HSE06 predicts that PbCaZnS₃ [Cmcm] has a strong-absorption edge at α = 10 × 10⁴ cm⁻¹ of 3.564 eV, a power reflection coefficient at 589 nm of 21.19 %, an index of refraction at 589 nm of 2.706, an optical extinction coefficient at a wavelength of 589 nm of 0.000, an index of refraction at 193 nm of 1.718 and an optical extinction coefficient at a wavelength of 193 nm of 2.248. r2SCAN+D3(BJ) predicts that Sn₃SiS₄Te₄ [P1] has a strong-absorption edge at α = 10 × 10⁴ cm⁻¹ of 2.010 eV, a power reflection coefficient at 589 nm of 29.23 %, an index of refraction at 589 nm of 3.254, an optical extinction coefficient at a wavelength of 589 nm of 0.542, an index of refraction at 193 nm of 1.771 and an optical extinction coefficient at a wavelength of 193 nm of 1.905. r2SCAN+rVV10 gives Ga₄TeSeS₂ [Cm] a strong-absorption edge at α = 10 × 10⁴ cm⁻¹ of 2.997 eV, a power reflection coefficient at 589 nm of 25.82 %, an index of refraction at 589 nm of 3.064, an optical extinction coefficient at a wavelength of 589 nm of 0.083, an index of refraction at 193 nm of 2.005 and an optical extinction coefficient at a wavelength of 193 nm of 2.400. PBEsol gives CaAg₂SiS₄ [I222] a strong-absorption edge at α = 10 × 10⁴ cm⁻¹ of 2.333 eV, a power reflection coefficient at 589 nm of 28.22 %, an index of refraction at 589 nm of 3.253, an optical extinction coefficient at a wavelength of 589 nm of 0.199, an index of refraction at 193 nm of 2.056 and an optical extinction coefficient at a wavelength of 193 nm of 1.822. PBEsol gives ZnCd₄Se₄S [I4̄] a strong-absorption edge at α = 10 × 10⁴ cm⁻¹ of 2.411 eV, a power reflection coefficient at 589 nm of 24.53 %, an index of refraction at 589 nm of 2.913, an optical extinction coefficient at a wavelength of 589 nm of 0.357, an index of refraction at 193 nm of 1.978 and an optical extinction coefficient at a wavelength of 193 nm of 1.594. r2SCAN gives Cu₄Al₂InBS₈ [C2] a strong-absorption edge at α = 10 × 10⁴ cm⁻¹ of 2.759 eV, a power reflection coefficient at 589 nm of 24.72 %, an index of refraction at 589 nm of 2.975, an optical extinction coefficient at a wavelength of 589 nm of 0.083, an index of refraction at 193 nm of 2.613 and an optical extinction coefficient at a wavelength of 193 nm of 1.607. RS-DDH predicts that K2TeCl4I2 [I4/mmm] has a strong-absorption edge at α = 10 × 10⁴ cm⁻¹ of 3.615 eV, a power reflection coefficient at 589 nm of 13.11 %, an index of refraction at 589 nm of 2.135, an optical extinction coefficient at a wavelength of 589 nm of 0.000, an index of refraction at 193 nm of 1.479 and an optical extinction coefficient at a wavelength of 193 nm of 0.887. SCAN+rVV10 gives NaLi3Ti4Ir4Sn4 [P-43m] a strong-absorption edge at α = 10 × 10⁴ cm⁻¹ of 1.711 eV, a power reflection coefficient at 589 nm of 55.15 %, an index of refraction at 589 nm of 6.008, an optical extinction coefficient at a wavelength of 589 nm of 2.114, an index of refraction at 193 nm of 1.807 and an optical extinction coefficient at a wavelength of 193 nm of 2.174. PBEsol gives tetragonal yttrium niobate [I4₁/a] a strong-absorption edge at α = 10 × 10⁴ cm⁻¹ of 4.269 eV, a power reflection coefficient at 589 nm of 16.90 %, an index of refraction at 589 nm of 2.396, an optical extinction coefficient at a wavelength of 589 nm of 0.000, an index of refraction at 193 nm of 2.603 and an optical extinction coefficient at a wavelength of 193 nm of 1.011. PBEsol gives Ba₃SiS₅ [P4̄3m] a strong-absorption edge at α = 10 × 10⁴ cm⁻¹ of 3.233 eV, a power reflection coefficient at 589 nm of 17.87 %, an index of refraction at 589 nm of 2.464, an optical extinction coefficient at a wavelength of 589 nm of 0.000, an index of refraction at 193 nm of 2.092 and an optical extinction coefficient at a wavelength of 193 nm of 1.825. r2SCAN gives K₂Al₂Se₃S [P1] a strong-absorption edge at α = 10 × 10⁴ cm⁻¹ of 4.474 eV, a power reflection coefficient at 589 nm of 12.64 %, an index of refraction at 589 nm of 2.104, an optical extinction coefficient at a wavelength of 589 nm of 0.000, an index of refraction at 193 nm of 2.615 and an optical extinction coefficient at a wavelength of 193 nm of 1.381. r2SCAN gives Ba₃As₂S₈ [P3̄m1] a strong-absorption edge at α = 10 × 10⁴ cm⁻¹ of 3.392 eV, a power reflection coefficient at 589 nm of 19.13 %, an index of refraction at 589 nm of 2.554, an optical extinction coefficient at a wavelength of 589 nm of 0.049, an index of refraction at 193 nm of 2.365 and an optical extinction coefficient at a wavelength of 193 nm of 1.725.